CoNiZn<sub>2</sub> (P4/mmm) by HSE03 -> theoretical band gap 0.00 eV